tetragonal BaPtTl(001) slab (P4/nmm) / r2SCAN meta-GGA / workfunction 1.67 eV
tetragonal Th2Ni(211) slab (I4/mcm), no spin / DFT (PBE) / workfunction 3.35 eV
B1 ytterbium monotelluride(100) slab / r²SCAN+rVV10 / workfunction 2.94 eV
B2 SmRh(100) slab / DFT (PBE) / workfunction 3.75 eV
orthorhombic AcInGe(103) slab (Imma) / r2SCAN meta-GGA / workfunction 3.81 eV
LuPd2Ge2 (I4/mmm), (103) surface / r²SCAN+rVV10 / workfunction 4.38 eV
NiAs-type IrSn(10-10) slab (P6_3/mmc) / DFT (PBE) / workfunction 4.41 eV
orthorhombic Ra2Rh5B4(010) slab (Fmmm) / r2SCAN meta-GGA / workfunction 2.04 eV
orthorhombic HfPoS(001) slab (Pnma) / r2SCAN meta-GGA / workfunction 4.61 eV
orthorhombic LiBaPt(102) slab (Pnma) / r2SCAN meta-GGA / workfunction 2.45 eV
tetragonal SrIr2Ge2(001) slab (I4/mmm) / r²SCAN+rVV10 / workfunction 1.77 eV
hexagonal Nb3S7(0001) slab (P-6) / DFT (PBE) / workfunction 5.90 eV